Calculated properties

* monoclinic zirconium dioxide, Al<sub>Zr</sub>-C<sub>O</sub> associate, charge +2, spin 1/2, on the O site with 3 Zr at a mean 2.09 Å, about C1 symmetry, nucleus: O with 1 Al at 1.88 Å and 3 Zr at 2.19 to 2.30 Å, 2.72 Å from the atom with the most spin: PBEsol on HSE06 geometries (remark: the sign means little, as η is near 1) ¹⁷O quadrupole coupling constant 0.77 MHz
* gallium arsenide, O<sub>As</sub>-Si<sub>As</sub> associate, charge -1, spin 1/2, about C1 symmetry, nucleus: O with 3 Ga at 1.98 to 2.04 Å, part of the defect, 3.05 Å from the atom with the most spin: HSE (remark: this charge is never the stable one) p-projected spin magnetization within the atom's PAW sphere 0.028 electrons
* V_O defect in the interface region of a-Al<sub>2</sub>O<sub>3</sub> on a-SiO<sub>2</sub>, site in the amorphous SiO<sub>2</sub> film, 4.7 Å off interface 1, CN = 2 (Si): TASK (remark: one site in one model; its rebonding leaves an atom further out short of a bond; the same calculation in HSE06 missed its lab check) ε(+2/0) − E<sub>VBM</sub>, a-Al<sub>2</sub>O<sub>3</sub> 1.73 eV
* Si–N bond-breaking reaction between HF and Si(OH)<sub>3</sub>-NH<sub>2</sub> (silicon nitride in the cluster approximation) under aqueous conditions, etchant at 1 mol/L, no additional explicit waters, associative path: LC-ωPBE-D3(BJ)/SMD//B3LYP-D4 (remark: this method missed its lab check) relative Gibbs energy of the pre-reactive complex (25 °C, separated reactants as zero) -3.7 kJ/mol, ΔG‡(TS1) vs. separated reactants (Si–F formation, 25 °C) 16.1 kJ/mol, Gibbs energy of the addition intermediate at 25 °C measured from the isolated reactants -74.3 kJ/mol, relative free energy of TS2 at 25 °C (Si-N cleavage, separated reactants taken as zero) -48.0 kJ/mol, G<sub>rel</sub> of the product complex (25 °C, reference: infinitely separated reactants) -66.7 kJ/mol
* amorphous In-Ga-O with In:Ga = 1:2, O atom (bonded to 1 In and 2 Ga; 3.15 Å from the defect) at interstitial H (charge -1; as a hydroxyl; nearest metals Ga at 2.4 Å, In at 2.7 Å, Ga at 2.8 Å, Ga at 3.1 Å and Ga at 3.2 Å): r²SCAN (remark: such values missed their lab check; a learned potential made the glass; metals trap two of the electrons, and in HSE06 such forms are almost never as stable as charge +1; includes a lasting rearrangement of the glass) ¹⁷O C_Q 4.76 MHz, asymmetry parameter of the nuclear quadrupole interaction 0.69
* hafnon (hafnium silicate), Co<sub>Hf</sub>, charge -3, spin 1, about C2v symmetry, nucleus: O with 1 Si at 1.60 Å, 1 Hf at 2.10 Å and 1 Co at 2.15 Å, 2.15 Å from the atom with the most spin, mean of 2 alike: r2SCAN on HSE06 geometries (remark: in a test radical the isotropic part was over 25% off the all-electron value) ¹⁷O isotropic hyperfine coupling constant -16.4 MHz, ¹⁷O dipolar hyperfine coupling T (A∥ = a<sub>iso</sub> + 2T) -1.54 MHz
* aqueous cleavage of the Si-O bond of Si(OSi(OH)3)F2-OSi(OH)3 (a cluster model of SiO2) by HF2⁻, with 3 extra explicit water molecules and 1 M etchant, via an associative route: ωB97M-V/C-PCM//B3LYP-D4 (remark: this method missed its lab check) relative Gibbs energy of the pre-reactive complex (25 °C, separated reactants as zero) -7.8 kJ/mol, ΔG‡(TS1) vs. separated reactants (Si–F formation, 25 °C) 23.0 kJ/mol, Gibbs free energy at 25 °C of adduct intermediate Int1 referenced to the infinitely separated reactants -7.1 kJ/mol, G(TS2) − G(separated reactants) for the Si–F bond-forming and H-transfer step at 25 °C 17.1 kJ/mol, ΔG(IM2) relative to isolated reactants (adduct, T = 25 °C) -1.3 kJ/mol, Gibbs energy ΔG at 25 °C of the third intermediate (an adduct) referenced to infinitely separated reactants -14.1 kJ/mol
* adsorbate-free 4H-SiC(11-20) surface, O atom (bonded to H and C) of intact adsorbed acetylacetone (enol), 0.93 nm⁻² coverage: HSE06 ΔSCF on r2SCAN+rVV10 geometries (remark: at best metastable, as a reacted form is lower) O 1s binding energy (referenced to the vacuum level of the adsorbate-free surface, calibrated to one measured line) 536.91 eV
* m-hafnia, N<sub>O</sub>-N<sub>O</sub> associate, O sites with 3 Hf ligands, mean bond length 2.08 Å, and 3 Hf ligands, mean bond length 2.08 Å, net spin moment 2 μB when the charge is +2 and 1 μB when it is +1: HISS (remark: the spin is unsure; such values missed their lab check) emission FWHM at 0 K for electron capture in charge state +2 0.57 eV
* amorphous Ga-Zn-O with Ga:Zn = 5:1, O atom (bonded to 3 Ga and 1 Zn; to 2 Ga and 1 Zn without the defect; 2.07 Å from the defect) at an O vacancy (charge +2; the missing O was bonded to 3 Ga; nearest metals Ga at 2.0 Å, Ga at 2.1 Å, Ga at 2.7 Å, Ga at 2.9 Å and Ga at 3.3 Å): r²SCAN (remark: not checked against measurements; a learned potential made the glass; includes a lasting rearrangement of the glass; without the cell's charged background, about 0.2 eV higher per unit of positive charge; with the core hole its sign may differ) O 1s binding energy shift without final-state effects, relative to the O average in the defect-free film -0.09 eV, O 1s binding energy shift in the initial-state approximation, relative to the same atom without the defect 0.03 eV
* cobalt monosilicide (P2<sub>1</sub>3), unsupported (111) film with a thickness of 0.76 nm, made, top surface Co-terminated (cut 0.71 Å above the next Si layer), bottom surface different, 12 atomic layers, ordered H coverage of 3 nm⁻² on top only, 300 K, I ∥ [1-21]: RPBE on rescaled r2SCAN geometries (remark: not checked against measurements; functionals differ widely on its moments) Sharvin conductance per unit width with E<sub>F</sub> shifted by -0.2 eV 1.59 G₀/nm, Sharvin conductance per unit width with E<sub>F</sub> shifted by -0.1 eV 2.12 G₀/nm, Sharvin conductance per unit width with E<sub>F</sub> shifted by +0.1 eV 2.58 G₀/nm, Sharvin conductance per unit width with E<sub>F</sub> shifted by +0.2 eV 1.61 G₀/nm
* Al(CH<sub>3</sub>)<sub>2</sub>Cl/Al<sub>3</sub>Ti(110) (Al termination, N(CH<sub>3</sub>)<sub>2</sub> precoverage 3.6 nm⁻²), in-plane cell area 1.4 nm²: RPBE//rev-vdW-DF2 (remark: the same calculation in rev-vdW-DF2 missed its lab check on clean surfaces; an adsorbed state may be short-lived; an adsorbate has partly split; it binds differently on the clean surface) E<sub>ads</sub> − E<sub>ads</sub>(clean surface), positive if weaker 0.44 eV
* GaN(10-10) surface without adsorbates, one impact of a neutral 15 eV Ar atom, at normal incidence, trajectory 1.79 Å from the outermost N and 1.80 Å from Ga lying 0.3 Å below the top, 0 K substrate, depths referenced to the uppermost host atom, positive downward, negative above it: r2SCAN molecular dynamics (remark: one trajectory, not a mean) rise in potential energy 204.3 fs into the simulation 4.91 eV
* isolated slab with 6 metal-atom layers built from bulk ferroelectric Pca21 Hf<sub>0.5</sub>Zr<sub>0.5</sub>O<sub>2</sub> in the (001) orientation, polar c axis, alternating Hf and Zr planes, 1×2 supercell, 2 OH⁻ adsorbed on the positive surface and 2 H⁺ on the negative surface per 53 Å² cell: PBEsol on r2SCAN+rVV10 geometries (remark: not checked against measurements; rough, as the bare film leaves this phase) energy of reaction of the pristine film with H<sub>2</sub>O, per charge pair formed on its faces (negative if exothermic) -0.961 eV
* MoP (P-6m2), In migration by the vacancy mechanism, on Mo's site, paired with a vacancy of Mo: optB86b-vdW on r2SCAN geometries (remark: not checked against measurements; a structure wasn't relaxed in its final electronic state) solute–vacancy binding energy (positive = attractive) 0.37 eV
* interstitial H near the interface of SiO2 on the polar faces of 4H-SiC, 3.1 Å into the amorphous SiO2 from interface 2, the C face, (000-1), of 4H-SiC against SiO2, bonded to 1 O at charge +1, bonded to 1 O at charge -1, Fermi level at the VBM of 4H-SiC, against H2 molecules: HISS (remark: one site in one model; its rebonding leaves an atom further out short of a bond; not checked against measurements) formation energy of the defect with charge q = +1 -1.70 eV
* conversion of adsorbed Rh(CH<sub>2</sub>CHCH<sub>2</sub>)<sub>3</sub> and adsorbed oxygen into adsorbed Rh(CH<sub>2</sub>CHCH<sub>2</sub>)<sub>2</sub> and adsorbed CH<sub>2</sub>CH(CH<sub>2</sub>)O on Rh(100): rev-vdW-DF2 (remark: the barrier may be far too high, as the path may not begin at the reactant's lowest pose; the path may not begin at the reactant's pose; DFT didn't follow the whole path) Rh-C bond length in the transition state (breaking bond) 2.10 Å, length of the forming C-O bond in the transition state 3.39 Å, transition-state imaginary-mode wavenumber with immobile slab atoms, sign dropped 55 1/cm, net adsorbate charge at the transition state from Bader analysis -1.13 e, ZPE correction to the forward barrier -0.03 eV
* BAs (F-43m), in shear on (001) along [100], other stresses relaxed: r²SCAN deformation energy (38.5% strain in shear) 778.1 meV atom⁻¹, deformation energy (40.2% strain in shear) 834.6 meV atom⁻¹, deformation energy (42% strain in shear) 892.1 meV atom⁻¹
* rhombohedral yttrium oxyfluoride, Au<sub>i</sub>: r²SCAN (remark: the spin is unsure; a lower state may be missing; the guest may have taken a host atom's site) no. of unpaired e⁻ (charge -1) 0.0
* cluster of 5 Mo atoms on the bare IrO<sub>2</sub>(110) surface, most stable structure that is 3D or stands on the surface: r2SCAN+rVV10 (remark: the thin slab distorts) min. d(Mo–Mo), intracluster 2.30 Å, min. distance to a surface oxygen atom 1.95 Å, net Bader charge of the cluster 3.62 e, net Hirshfeld spin moment of the cluster 1.7 μB, cluster adhesion energy referenced to the unrelaxed gas-phase cluster in its supported shape (positive means bound) 17.21 eV
* vapor-phase oxidative addition (OA) step Ir(CH<sub>2</sub>CHCH<sub>2</sub>)(CO)<sub>3</sub> + SiH<sub>4</sub> → IrH(CH<sub>2</sub>CHCH<sub>2</sub>)(SiH<sub>3</sub>)(CO)<sub>3</sub>: PW6B95-D3(BJ) on a saddle from the learned potential OrbMol-v2 (remark: not checked against measurements; DFT didn't confirm this saddle) singlet transition-state energy without ZPE relative to the free reactants 39.8 kJ/mol
* indium phosphide (F-43m), S_P substitutional defect at a 90° Shockley partial with In core, Burgers vector 1/6⟨112⟩, line along ⟨110⟩, glide plane (111), core structure: glide set, with the double-period reconstruction, one defect per 16.7 Å of line: r²SCAN nearest-neighbor distance of S at the dislocation core, charge state +1 2.58 Å, Löwdin atomic charge of S at the dislocation core (defect charge state +1) -0.29 e, distance of the lowest-energy site from the dislocation core centre, charge state +1 4.8 Å, excess Voronoi volume of its most stable site in the clean dislocation core, for charge state +1 -2.9 %
* rutile titanium dioxide, Ga<sub>Ti</sub>-H<sub>i</sub> associate, charge -1, spin 1/2, about C1 symmetry, nucleus: Ga with 6 O at 1.94 to 2.03 Å, part of the defect, 3.5 Å from the atom with the most spin: DD-PBE0 on HSE06 geometries C<sub>Q</sub>(⁶⁹Ga) -9.66 MHz, Voronoi spin population of the atom 0.000 electrons
* amorphous SiO2 of ordinary density, built by bond switching, reaction Si-O + HBr → Si-Br + H-O of one molecule with one Si-O bond, at the bond with the lowest transition state found: rev-vdW-DF2 on r2SCAN+rVV10 geometries (remark: barely checked against measurements; the glass is a bond-switching model; probably about 0.2 eV too low, to judge by coupled cluster on molecules; the attacked bond doesn't fully break) E<sub>a</sub> (from the molecule's lowest state next to the bond) 0.39 eV